DFT results

When the band of the rock of CH3 bonded to Si (the highest in wavenumber of 3 such; 2 modes per cell) at the reacting site after the step O-H* + SiMe3(OMe) → O-SiMe2(OMe)* + CH4 on amorphous SiO2 surface with 4.1 OH groups per nm² (simulation cell of 1.5 nm²) is calculated with GGA-PBEsol (remark: not checked against measurements; one small patch, and a learned potential made the glass; the product may have lower forms), the infrared intensity per cell for polarization perpendicular to the surface is 45 km/mol.